Calculated properties

Task: estimate the DFT (PBEsol) result for the (101) surface of tetragonal LaSc5Zn4 [P4/mmm, no. 123] (6.5 Å film).
Answer: average DOS within approximately ±0.2 eV of the Fermi level 1.258 states/eV per atom

Q: What does HSE06 hybrid DFT give for orthorhombic Mo2Ni3Pt6W [Cmmm, no. 65]?
A: The formation energy per atom is -0.17 eV/atom.

Task: estimate the r2SCAN meta-GGA result for trigonal BaFeO9Sn2Sr2 [P-3m1, no. 164].
Answer: total magnetic moment per atom 0.27 μB/atom

Task: estimate the r2SCAN meta-GGA result for neutral Au on the Ti site in tetragonal AuNbTi [P4/nmm, no. 129] (24-atom cell).
Answer: average outward relaxation of the first-neighbor shell around the defect 0.024 Å and maximum host-atom displacement 0.060 Å

Task: estimate the r2SCAN+rVV10 result for Fe substituting for Bi in Bi2O2Se [I4/mmm] (1 in 10).
Answer: calculated maximum gap around the Fermi energy 0.475 eV and calculated ε(lowest unoccupied) − ε(highest occupied) 0.475 eV

Q: What does r2SCAN meta-GGA give for neutral Zr on the Sc site (6-fold site) in rhombohedral Sc2Zn2Zr3 [R3m, no. 160] (28-atom cell, from the pure elements)?
A: The formation energy is 0.44 eV.

Q: What does HSE12s give for the (001) surface of LaFeSi2 [Cmcm] (10.0 Å film)?
A: The total magnetic moment per atom is 0.60 μB/atom.

Task: estimate the HSE06 hybrid DFT result for Rb2PtTe2 [C2/m].
Answer: calculated maximum gap around the Fermi energy 1.706 eV and calculated ε(lowest unoccupied) − ε(highest occupied) 1.706 eV

Q: What does DFT-LDA give for an atomically thin sheet of triclinic Br2NbO [P-1, no. 2] (2 layers)?
A: The calculated bandgap energy is 0.70 eV.

Task: estimate the DFT (PBEsol) result for the (11-20) surface of trigonal MgSSe3Zn3 [P3m1, no. 156] (7.9 Å film).
Answer: CBM depth below vacuum 3.63 eV

Q: What does MACE-MPA-0 (machine-learned potential) give for P replacing S (site 1 of 2) in rhombohedral HgS4Te2Zn5 [R3, no. 146] (1 in 8)?
A: The substitution energy E_sub is 1.18 eV.

Q: What does r2SCAN meta-GGA give for monoclinic Ag2CoO6TeZn [C2, no. 5]?
A: The total magnetic moment per atom is 0.27 μB/atom.

Task: estimate the r2SCAN meta-GGA result for a neutral Fe vacancy (site 3 of 3) in orthorhombic Fe5Pt3 [Cmmm, no. 65] (32-atom cell).
Answer: average outward relaxation of the first-neighbor shell around the defect -0.040 Å and maximum host-atom displacement 0.125 Å

Q: What does r2SCAN meta-GGA give for a sheet of YSI?
A: The a is 4.194 Å, the lattice constant b is 5.344 Å and the z_max − z_min of the atomic positions is 6.694 Å.

Q: What does r2SCAN meta-GGA give for monoclinic Ga2In4Sr3 [C2/m, no. 12]?
A: The a is 11.72 Å, the lattice constant b is 4.874 Å, the length of lattice vector c is 9.437 Å, the D_calc is 5.532 g cm⁻³, the nearest-neighbor distance averaged over all atoms is 2.971 Å and the lattice angle β of the conventional cell is 106.3 °.

Task: estimate the rev-vdW-DF2 result for the (001) surface of orthorhombic Ir2Ni [Immm, no. 71] (11.7 Å film).
Answer: E_vac − E_F 4.96 eV